DFT results

| Crystal | Case | Theory | Remark | net Ir gain per ALD cycle at a substrate temperature of 300 °C [atoms/nm²] |
|---|---|---|---|---|
| Ir growth on Ir(111) by thermal ALD with alternating Ir(EtCp)(chd) and H₂O pulses | doses: 10 Pa for 2 s then 100 Pa for 10 s, with 5 s purges, chd: 1,3-cyclohexadiene | a mean-field microkinetic model on optB88-vdW//rev-vdW-DF2 (worse than guessing on published processes) | this model missed its lab check; the model has no sink for the precursor's carbon, so any that stays limits growth; self-limited growth, with solid C favoured | 0.33 |